LiNiAl2 (P4/mmm), (110) surface, no spin
functional: r2SCAN meta-GGA
surface energy per unit area: 1.16 J/m2